At the r²SCAN+rVV10 level, ZnEt2 adsorbed on a free monolayer of MoS2 (coverage 0.72 per nm², intact) (remark: not checked against measurements) shows an adsorption energy (negative if bound) of -0.51 eV.

According to a mean-field microkinetic model on rev-vdW-DF2 (worse than guessing on published processes), WSi2 thermal ALD with alternating W(CO)6 and SiH3CH3 pulses, W(CO)6 first, on Si-terminated tetragonal WSi2(112) (doses: 10 Pa for 2 s then 100 Pa for 10 s, with 5 s purges) (remark: this model missed its lab check; growth from the precursor alone may be false; the model has no sink for the precursor's carbon, so any that stays limits growth; saturation is unsure, as dense layers rebuild the surface; no growth of WSi2, with solid SiO2 favoured; that may be false, as this functional puts deposition too far uphill) has a net Si GPC at 100 °C of 0.00 atoms/nm² and a net W GPC at 100 °C of 0.00 atoms/nm².

At the rev-vdW-DF2 level, CH3C(CH)OH(a) → CH2C(CH)OH(a) + H(a) on the Ru(0001) facet (remark: not checked against measurements) shows a reaction energy with each species adsorbed separately of -0.19 eV.

At the r²SCAN + spin-orbit coupling level, RuHfSi (P-62m) (r2SCAN structure) shows a (ρ₀λ)_a, constant mean free path of 45.7 ×10⁻¹⁶ Ω m², a ρλ along the c axis at constant λ of 6.65 ×10⁻¹⁶ Ω m² and a product of bulk resistivity and electron mean free path ρ0λ (constant λ, conductivity averaged over directions) of 15.5 ×10⁻¹⁶ Ω m².

At the DFT-r2SCAN level, vacancy-mediated migration of Co in divanadium nitride (P-31m) (on V's site, paired with a vacancy of V, rich limits set by the pure elements or spontaneous vacancies, ignoring other compounds) (remark: this method missed its lab check; a lower path may be missing; diffusion in real samples may be far faster) shows an activation energy of diffusion with equilibrium vacancies, V-rich of 4.96 eV and an activation energy of diffusion with equilibrium vacancies, N-rich of 3.32 eV.

At the r²SCAN+rVV10 level, oxygen-deficient ferroelectric o-phase HfO2 (Pca2_1), uncompensated, O-site vacancy fraction 3.12% (clamped to the polar phase's (001) plane at 0% biaxial strain, in its own lowest orientation, Hf32O62 cell) (remark: not checked against measurements) shows a ΔE relative to the polar Pca2_1 film of 0.0 meV per formula unit.

According to B3LYP-D4/C-PCM, the cleavage of the Si-O bond in the HSQ model cluster SiH(OH)2-OSiH3 by aqueous F⁻ (3 further explicit waters, etchant at 1 mol/L, associative path) (remark: this method missed its lab check) has a ΔG at 25 °C from the lower to the upper of the two points defining the ωB97M-V barrier of 64.8 kJ mol⁻¹.

At the DFT-HSE06 level, the C–H complex (C_i–H_i) in 4H-silicon carbide (4H polytype, charge 0, spin 1/2, about Cs symmetry, nucleus: Si with 4 C at 1.78 to 1.90 Å, 1.78 Å from the atom with the most spin) (remark: the isotropic part lacks core polarization) shows an isotropic hyperfine interaction with the ²⁹Si nucleus of 30.4 MHz and a b(²⁹Si) (A∥ = a + 2b) of -1.59 MHz.